First-principles data

Within r²SCAN, Au2CrO2 (P-3m1) (-0.5% biaxial strain in the (0001) plane) is found to have a calculated band gap of 0.00 eV.
CsHgInBr6 (P312) was studied in PBEsol (remark: without LO-TO splitting), where its top optical phonon equals 181 cm-1.